Simulation summary

DFT (r2SCAN) gives hexagonal B<sub>3</sub>HfRe<sub>6</sub> (P6<sub>3</sub>mc) an energy of formation of -0.33 eV per atom.
DFT (r2SCAN) predicts that Sc2Pt3Zn (P4/nmm) has an energy of formation of -1.10 eV per atom.
DFT (r2SCAN) predicts that trigonal BaPo<sub>2</sub>Rb<sub>2</sub> (P-3m1) has an energy of formation of -1.33 eV per atom.
DFT (r2SCAN) predicts that hexagonal CaRh<sub>3</sub>Si<sub>2</sub> (P6/mmm) has an energy of formation of -0.96 eV per atom.
DFT (PBE) predicts that K3NbO4 (I-43m) has an energy of formation of -2.13 eV per atom.
DFT (r2SCAN) gives cubic As<sub>3</sub>Gd<sub>3</sub>SbY (Pm-3m) an energy of formation of -1.61 eV per atom.
DFT (PBE) gives CsCl-type AgGd an energy of formation of -0.32 eV per atom.
DFT (PBE) predicts that tetragonal Al<sub>4</sub>EuIrSi<sub>2</sub> (P4/mmm) has an energy of formation of -0.60 eV per atom.